Calculated properties

Formula & Space group & Case & Method & Remark & Result \\
\hline
P-6m2 WC(10-10) on Immm LiC(011), fit 2 & - & - & r2SCAN+rVV10 & - & shortest distance across 2.30 Å; interface dipole 1.09 eV \\
MgCl2/MoSi2N4 van der Waals heterostructure & - & - & r2SCAN+rVV10 & - & binding energy 13.7 meV/Å²; spacing 3.32 Å; interface dipole -0.00395 eV \\
Lu2Ti2O7(100) covered by ZrSiS(001) & - & - & r2SCAN+rVV10 with HSE06 band edges & this method failed a lab check: a barrier's change between two metals on one substrate & electron barrier 0.452 eV; hole barrier 3.82 eV \\
TiO2(101) (I4_1/amd) with a BaCu4S3(010) overlayer & - & - & r2SCAN+rVV10 & - & work of separation 0.927 J/m²; shortest distance across 2.59 Å; interface dipole -2.48 eV \\
Mg2Si(111) with a rock-salt NbN(100) overlayer & - & - & r2SCAN+rVV10 & - & shortest distance across 2.10 Å; interface dipole 0.324 eV \\
P63/mmc WSe2(0001) on C2/c CaGa4O7(20-1) & - & - & r2SCAN+rVV10 with HSE06 band edges & - & valence offset (film less substrate) 1.02 eV; conduction offset (film less substrate) -2.05 eV \\
monolayer InSe in contact with Bi(01-12) & - & - & r2SCAN+rVV10 & - & unrelaxed work of separation 0.284 J/m²; spacing 3.56 Å; work function of the contact 4.11 eV; change of vacuum level on adding the sheet 0.138 eV \\
Nb5Se4(110) with a Co2Si(101) overlayer & - & - & r2SCAN+rVV10 & - & work of separation 2.47 J/m²; shortest distance across 2.25 Å; contact potential 1.15 eV \\
Ag3PS4(010) with a Zr2InN(10-10) overlayer & - & - & r2SCAN+rVV10 & this method failed a lab check: work of separation & work of separation 1.31 J/m² \\
MoPt2-type VPt2 & Immm & (001) surface & r2SCAN & - & work function 5.10 eV \\
RbHoO2(10-14)/rhombohedral Al2O3(11-23) heterointerface & - & - & r2SCAN+rVV10 with HSE06 band edges & 4f levels left out & valence offset (film less substrate) 0.530 eV; conduction offset (film less substrate) -2.60 eV \\
cubic C(110) with a HfS3(001) overlayer & - & - & r2SCAN+rVV10 & - & shortest distance across 1.84 Å \\
P-421m BaSe3(001) on Fm-3m BaS(100) & - & - & r2SCAN+rVV10 with HSE06 band edges & - & valence offset (film less substrate) -0.145 eV; conduction offset (film less substrate) -1.35 eV \\
Pm-3m SrHg(110) on R-3m MgAl2Se4(0001) & - & - & r2SCAN+rVV10 & - & shortest distance across 3.20 Å; interface dipole -0.231 eV \\
phosphorene/InSe van der Waals heterostructure & - & - & r2SCAN+rVV10 with HSE06 band edges & - & electron barrier from the lower sheet into the upper 0.242 eV \\
t-HfO2(100) with a tetragonal YSi2(001) overlayer, coincidence cell 2 & - & - & r2SCAN+rVV10 & this method failed a lab check: work of separation & work of separation 1.08 J/m² \\
Fm-3m Pt(100) on P213 CoSi(100) & - & - & r2SCAN+rVV10 & - & work of separation 4.38 J/m²; shortest distance across 2.26 Å; contact potential 1.23 eV \\
NaCl(100) with a LaCuOS(102) overlayer & - & - & r2SCAN+rVV10 & - & work of separation 0.671 J/m²; shortest distance across 2.27 Å; interface dipole 0.388 eV \\
PdS2(001)/orthorhombic perovskite BaTiO3(100) heterointerface & - & - & r2SCAN+rVV10 with HSE06 band edges & - & valence offset (film less substrate) 1.49 eV; conduction offset (film less substrate) -1.12 eV \\
I41/amd Sn(101) on Cmcm NbB(001), fit 2 & - & - & r2SCAN+rVV10 & - & work of separation 2.66 J/m²; shortest distance across 2.39 Å; contact potential 0.755 eV \\
I4/mcm Nb5Si3(110) on P42/nmc ZrO2(100), fit 2 & - & - & r2SCAN+rVV10 with HSE06 band edges & this method failed a lab check: a barrier's change between two metals on one substrate & electron barrier 1.46 eV; hole barrier 4.23 eV \\
Ni(001) on Sc2O3(110) (bixbyite structure) & - & - & r2SCAN+rVV10 & - & spacing 1.96 Å \\
Ni8GeSi7 & P-1 & - & r2SCAN & the crystal is unstable & energy given off on taking up solid Al 0.93 eV per Al atom \\
SiC(100) (F-43m) with an AgSbF6(100) overlayer & - & - & r2SCAN+rVV10 & - & work of separation 3.77 J/m²; shortest distance across 1.60 Å; interface dipole -0.601 eV \\